Simulation summary

DFT (r2SCAN) run on AuAg3Sr2 [Cm, no. 8], (001) facet, top layer SrAu, then Ag and, on the other side, top layer SrAg, then Ag finished: average surface energy = 0.61 J/m2, mean surface stress (fxx + fyy)/2 (tension positive) = 0.1 N/m
r2SCAN+rVV10 with HSE06 band edges run on PdSe2 [P2_1/c, no. 14], vacant Pd site (Va_Pd), in the growth that favours it most (remark: further charges may be stable) finished: E_form (EF at midgap) = 1.31 eV
r2SCAN with HSE06 band edges run on BaP8 [P-1, no. 2], substitutional Se impurity at the P site (Se_P), site 2i at 0.1 0.38 0.67 finished: ε(0/+) − Ev = 0.87 eV, Ec − ε(0/+) = 0.58 eV, ε(-/0) − Ev = 0.98 eV, Ec − ε(-/0) = 0.46 eV
DFT (r2SCAN) run on Fe5B2P [I4/mcm], (101) surface, ending in P over Fe and, on the other side, ending in Fe over B finished: average surface energy = 2.42 J/m2, mean surface stress (fxx + fyy)/2 (tension positive) = 2.5 N/m
DFT (r2SCAN) run on RuNbB [Pmma, no. 51], neutral vacant Ru site (Va_Ru), site 2f at 0.25 0.5 0.8, Ru-rich finished: unrelaxed E_form = 2.12 eV, change in total magnetic moment = 0.0 μB
hybrid DFT (HSE06) run on Cu3Ga3Te4Se2 [C2], Se vacancy, site 2a at 0 0.25 0 (remark: further charges may be stable) finished: ε(2-/0) − Ev = 0.92 eV, Ec − ε(2-/0) = 0.39 eV
DFT (r2SCAN) run on GaCoZr [P-62m, no. 189], (10-10) facet, top layer Ga, then Co and, on the other side, top layer GaCoZr, then Ga finished: average surface energy = 2.07 J/m2, mean surface stress (fxx + fyy)/2 (tension positive) = 1.8 N/m
r2SCAN+U run on Mn2BaSi2O7 [C2/c, no. 15], (110) facet, top layer O, then O and O finished: theoretical surface gap = 2.75 eV
hybrid DFT (HSE06) run on Al2Cu2TeSe3 [C2, no. 5], (110) facet, top layer Se, then Al, from the bulk band edges finished: electron affinity = 3.7 eV
hybrid DFT (HSE06) run on Bi2S2.25Se0.75 [Pnma, no. 62], random-alloy phase finished: band gap from the valence band maximum to the conduction band edge near k = (0, 0.26, 0) = 2.01 eV, band gap from the valence band maximum to the conduction band edge near k = (0, 0.14, 0) = 2.02 eV, band gap from the valence band maximum to the conduction band edge near k = (0.31, 0.31, 0) = 2.03 eV
r2SCAN+rVV10 run on TbH2Br [R-3m, no. 166] (remark: 4f levels left out) finished: area-normalized exfoliation energy = 15.3 meV/Å^2, per-atom exfoliation energy = 23 meV atom⁻¹, monolayer ionization potential = 5.41 eV, monolayer electron affinity χ = 3.32 eV
r2SCAN+rVV10 run on PdLaSb2 [P4/nmm, no. 129], neutral vacant Sb site (Va_Sb), site 2b at 0.75 0.25 0.5, Sb-rich finished: formation enthalpy = 1.4 eV
hybrid DFT (HSE06) run on CaGa2Se4 [Fddd], Ga on Ca's site, site 8a at 0.12 0.12 0.12 (remark: further charges may be stable) finished: ε(-/+) − Ev = 0.97 eV, Ec − ε(-/+) = 2.07 eV
PBE0 run on m-HfO2, Mg–In complex (Mg_Hf–In_Hf) (remark: the host may rearrange around In_Hf–Mg_Hf(0)) finished: ε(-/0) − Ev = 1.37 eV
r2SCAN+rVV10 run on AgBaSb [P6_3/mmc, no. 194], (0001) facet, top layer a half-occupied layer of Ba, then AgSb (remark: The ionisation energy lies outside the usual range, so it may be wrong) finished: surface energy per unit area = 0.9 J/m2
DFT (r2SCAN) run on In2SrO4 [Pnma, no. 62], (001) facet, top layer O, then O and Sr finished: offset of occupied surface levels above the VB edge = 0.49 eV, isotropic surface stress f (tensile positive) = 0.5 N/m